Calculations on an extra Ga atom in amorphous AlN (mean over cells' lowest sites) with HSE06 on r2SCAN geometries (remark: not checked against measurements; a learned potential made the glass) yield an E(+/3+) - E_VBM of 1.46 eV.